{"formula": "alpha-cristobalite SiO2 (101) surface carrying 4.9 × 10¹⁴ single silanols/cm²", "case": "band of the Si-O stretch of OH bonded to Si (mixed with the motion of the slab's own bonds; bend of OH bonded to Si; the higher in wavenumber of 2 such; 6 modes per cell) at the reacting site after the step O-SiMe3* + BCl3 → O-BCl2* + SiMe3Cl (earlier: SiMe3(NMe2) binds at O-H and loses NMe2 as HNMe2), 1.6 nm² supercell", "xc": "rev-vdW-DF2", "remark": "such values missed their lab check in r2SCAN+rVV10; the product may have lower forms", "mean harmonic wavenumber weighted by IR intensity [cm^-1]": 944}